Simulation summary

Crystal & Symmetry & Theory & Result \\
\hline
orthorhombic Sc$_3$MgO & Cmcm & r2SCAN & N_3d(E$_F$) of Sc in states/(eV·Sc atom) 0.92; N_2p(E$_F$) of O in states/(eV·O atom) 0.021 \\
orthorhombic La$_3$NiCu$_3$ & Imm2 & r2SCAN & La 5d orbital occupancy per atom 2.3; band center ε_5d − E$_F$ of occupied La states -1.92 eV; La 4f orbital occupancy per atom 0.2; band center ε_4f − E$_F$ of occupied La states -1.72 eV; Ni 3d orbital occupancy per atom 8.9; band center ε_3d − E$_F$ of occupied Ni states -1.78 eV \\
Rb2PuBr4F2 & P-1 & r2SCAN+U & nearest-neighbour bond length d(Pu–F) 2.11 angstrom; nearest-neighbour bond length d(Pu–Br) 2.79 angstrom; nearest-neighbour bond length d(Rb–F) 2.88 angstrom \\
orthorhombic YNiPd & Imma & r2SCAN & principal EFG component V$_{zz}$ at the Y site 0.57 ×10²¹ V/m²; η$_Q$(Y) 0.81; principal EFG component V$_{zz}$ at the Ni site -3.71 ×10²¹ V/m²; η$_Q$(Ni) 0.55; size of the Ni NMR quadrupolar coupling C$_Q$ 14.6 MHz; maximum nickel nuclear quadrupole resonance (NQR) frequency 7.64 MHz \\
cubic TiMnNiAl & F$\bar{4}$3m & r2SCAN & bulk modulus B$_0$ 188 GPa \\
orthorhombic Mg$_2$GaCrN$_4$ & Pmn2$_1$ & r2SCAN shifted to the HSE06 gap & static refractive index n(0) 2.46; high-frequency dielectric constant ε$_∞$ 6.04; refractive index at 589 nm 3.03; long-wavelength Δn 0.061; refractive-index anisotropy at 589 nm 0.161; threshold energy for direct absorption of 1 per micrometer 2.16 eV \\
LaYRhPd & F-43m & r2SCAN & average volume of lanthanum atoms by Bader partitioning 20.8 Å3; average volume of yttrium atoms by Bader partitioning 15.8 Å3; average volume of rhodium atoms by Bader partitioning 27.1 Å3; average volume of palladium atoms by Bader partitioning 25.4 Å3 \\
hexagonal NiTa$_3$S$_6$ & P6$_3$22 & r2SCAN+SOC & nickel orbital moment m$_{orb}$ for S ∥ c 0.064 Bohr magnetons; orbital moment of Ni for a-axis magnetisation 0.060 Bohr magnetons \\